First-principles data

Calculations on interstitial H near the Al<sub>2</sub>O<sub>3</sub>/Al<sub>0.25</sub>Ga<sub>0.75</sub>N(0001) interface (5.0 Å into the amorphous Al2O3 from interface 1, the Ga face, (0001), of Al0.25Ga0.75N against Al2O3, bonded to 1 O at charge +1, bonded to 2 Al at charge -1) with HISS (remark: one site in one model; a metastable level in HSE06; the H stays a proton, with its electrons on the stack's own atoms; its depth differs with its charge; the same calculation in HSE06 missed its lab check) yield a transition level above valence band of Al0.25Ga0.75N (0/-1) of 1.85 eV.